Simulation summary

r²SCAN predicts that η-AuSn₄ (No. 68) (uniaxial [001] strain of -0.8%) has a lowest optical phonon at the zone centre (negative if imaginary) of 32.73 cm⁻¹. SevenNet-0 (machine-learned potential) gives W₂Cu (No. 164) a formation energy of 0.27 eV/atom. GGA-PBEsol gives KCaIrH6 (F-43m) a Poisson's ratio (Hill average) of 0.282, a longitudinal speed of sound in a polycrystal of 3.932 km/s, a transverse speed of sound in a polycrystal of 2.168 km/s and an elastic Debye temperature of 318.2 K. HSE06 predicts that ZrVRu₂ (No. 225) has a bulk modulus of 233 GPa. M06-SX gives LaTlSe₂ (No. 166) a calculated band gap of 2.31 eV. GGA-PBEsol gives RhPt (No. 59) a formation energy of -0.02 eV/atom. B3PW91 predicts that CdSnPAs (No. 24) has a calculated band gap of 0.95 eV. GGA-PBEsol predicts that Ga₂Al₂In₃P₇ (No. 44) has a formation energy of -0.36 eV/atom. HSE06 predicts that gallium(II) oxide (No. 71) has a calculated smallest direct gap of 3.076 eV. HSE06+D3(BJ) gives CdSbI (No. 11) a formation energy of -0.45 eV/atom. r²SCAN gives CaRh₂GaSi (No. 107) (under an applied pressure of 15 GPa) a volume of 15.7 Å³/atom. r2SCAN+D3(BJ) predicts that antimony monophosphide (No. 164) has a density of states within about 0.4 eV of the Fermi level of 0.150 states/eV per atom and a highest zone-centre vibration of the computed cell of 358.1 cm⁻¹.